PBEsol on HSE06 geometries run on rocksalt magnesium oxide, N_O–Ga_Mg pair, charge +1, spin 1/2, about C2v symmetry, nucleus: Mg with 5 O at 2.04 to 2.13 Å and 1 N at 2.17 Å, 2.17 Å from the atom with the most spin, mean of 4 alike (remark: the isotropic part lacks core polarization) finished: ²⁵Mg Fermi contact term a_iso = 0.38 MHz, b(²⁵Mg) = (A∥ − a)/2 = -0.81 MHz
HSE06 run on 3C-gallium phosphide, O_P–Mg_Ga pair, charge -1, spin 1/2, about Cs symmetry, nucleus: Mg with 1 O at 2.00 Å and 3 P at 2.53 to 2.54 Å, part of the defect, 3.41 Å from the atom with the most spin (remark: the isotropic part lacks core polarization) finished: ²⁵Mg Fermi contact term a_iso = -2.28 MHz, b(²⁵Mg) = (A∥ − a)/2 = -0.42 MHz
r2SCAN on HSE06 geometries run on 4H-silicon carbide in P63mc, N_C–Mg_Si pair, 4H polytype, charge +1, spin 1, on the hexagonal site of C and the quasi-cubic site of Si, about Cs symmetry, nucleus: Mg with 1 N at 2.04 Å and 3 C at 2.13 to 2.14 Å, part of the defect, 2.13 Å from the atom with the most spin (remark: the isotropic part lacks core polarization) finished: ²⁵Mg Fermi contact term a_iso = 6.03 MHz, b(²⁵Mg) = (A∥ − a)/2 = 1.52 MHz
HSE06 run on wurtzite GaN in P63mc, Mg on Ga's site next to Mg on Ga's site, charge -1, spin 1/2, about Cs symmetry, nucleus: Mg with 4 N at 2.01 to 2.10 Å, part of the defect, 2.1 Å from the atom with the most spin (remark: the isotropic part lacks core polarization) finished: ²⁵Mg Fermi contact term a_iso = 4.47 MHz, b(²⁵Mg) = (A∥ − a)/2 = -1.46 MHz
PBEsol on HSE06 geometries run on h-boron nitride in P63/mmc, Si_B–Mg_B pair, at the measured lattice, charge +1, spin 1/2, about C1 symmetry, nucleus: Mg with 4 N at 1.92 to 2.19 Å, part of the defect, 2.0 Å from the atom with the most spin (remark: the isotropic part lacks core polarization) finished: ²⁵Mg Fermi contact term a_iso = 5.54 MHz, b(²⁵Mg) = (A∥ − a)/2 = -0.73 MHz
PBEsol on HSE06 geometries run on monoclinic zirconia in P21/c, H_i–Mg_Zr pair, charge 0, spin 1/2, about C1 symmetry, nucleus: Mg with 6 O at 2.05 to 2.35 Å and 1 H at 2.12 Å, part of the defect, 2.56 Å from the atom with the most spin (remark: this charge is never the stable one; the isotropic part lacks core polarization) finished: ²⁵Mg Fermi contact term a_iso = 1.27 MHz, b(²⁵Mg) = (A∥ − a)/2 = -0.19 MHz
r2SCAN on HSE06 geometries run on diamond (carbon), S_C–Mg_C pair, charge +1, spin 1/2, about C3v symmetry, nucleus: Mg with 9 C at 1.82 to 2.24 Å and 1 S at 2.16 Å, part of the defect, 1.82 Å from the atom with the most spin (remark: the isotropic part lacks core polarization) finished: ²⁵Mg Fermi contact term a_iso = -69.1 MHz, b(²⁵Mg) = (A∥ − a)/2 = -0.03 MHz
HSE06 run on w-aluminum nitride, V_Al–Mg_Al pair, charge -1, spin 3/2, about Cs symmetry, nucleus: Mg with 4 N at 2.00 to 2.03 Å, part of the defect, 2.02 Å from the atom with the most spin (remark: the isotropic part lacks core polarization) finished: ²⁵Mg Fermi contact term a_iso = 0.97 MHz, b(²⁵Mg) = (A∥ − a)/2 = -0.15 MHz
DD-PBE0 on HSE06 geometries run on HfZrO4 in Pc, Mg on Hf's site next to interstitial H, polar orthorhombic phase, Hf and Zr in alternate (001) planes, charge 0, spin 1/2, about C1 symmetry, nucleus: Mg with 7 O at 2.06 to 2.36 Å and 1 H at 2.14 Å, part of the defect, 2.1 Å from the atom with the most spin (remark: this charge is never the stable one; the isotropic part lacks core polarization) finished: ²⁵Mg Fermi contact term a_iso = 2.80 MHz, b(²⁵Mg) = (A∥ − a)/2 = -0.24 MHz
r2SCAN on HSE06 geometries run on HfO2 in Pca21, Mg on Hf's site next to Ta on Hf's site, charge -2, spin 1/2, about C1 symmetry, nucleus: Mg with 6 O at 2.12 to 2.30 Å, part of the defect, 3.65 Å from the atom with the most spin (remark: the electron may be partly the host's own; the isotropic part lacks core polarization) finished: ²⁵Mg Fermi contact term a_iso = -0.23 MHz, b(²⁵Mg) = (A∥ − a)/2 = -0.08 MHz
PBEsol on HSE06 geometries run on hexagonal germanium dioxide, Mg_Ge center, charge -1, spin 1/2, about C2 symmetry, nucleus: Mg with 4 O at 1.87 to 1.97 Å, part of the defect, 1.96 Å from the atom with the most spin (remark: the isotropic part lacks core polarization) finished: ²⁵Mg Fermi contact term a_iso = 3.91 MHz, b(²⁵Mg) = (A∥ − a)/2 = 0.12 MHz
HSE06 run on sapphire (alumina), N_O–Mg_Al pair, charge 0, spin 1, about C1 symmetry, nucleus: Mg with 5 O at 1.90 to 2.13 Å and 1 N at 2.30 Å, part of the defect, 2.3 Å from the atom with the most spin (remark: the isotropic part lacks core polarization) finished: ²⁵Mg Fermi contact term a_iso = 0.88 MHz, b(²⁵Mg) = (A∥ − a)/2 = -0.60 MHz
r2SCAN on HSE06 geometries run on β-gallium oxide, Mg_Ga–Mg_Ga pair, charge 0, spin 1, on the Ga site with 4 O at a mean 1.84 Å and the Ga site with 6 O at a mean 2.00 Å, about C1 symmetry, nucleus: Mg with 4 O at 1.87 to 1.99 Å, part of the defect, 1.97 Å from the atom with the most spin (remark: the isotropic part lacks core polarization) finished: ²⁵Mg Fermi contact term a_iso = 2.84 MHz, b(²⁵Mg) = (A∥ − a)/2 = 0.10 MHz